Calculated properties

We ran GW (G₀W₀@PBE) on Hf1 O8 Si1 Zr2 (space group C2/m, no. 12) and found that its calculated Eg (direct) is 4.117 eV.

We ran HSE on the scandium gallium aluminum oxide Sc2GaAlO6 (space group R3, no. 146) and found that its calculated Eg (direct) is 6.482 eV.

We ran DFT-LDA on Se1 Te1 Zn2 (space group P3m1, no. 156) and found that its calculated Eg (direct) is 0.392 eV. Experiment gives ZnSe0.5Te0.5 (alloy, F-43m) a band gap of 2.12 eV.

We ran HSE06@PBE on the barium lead hafnium oxide BaPbHf2O6 (space group P4/mmm, no. 123) (+6.75% shear deformation between [110] and [001]) and found that its calculated Eg (direct) is 4.784 eV.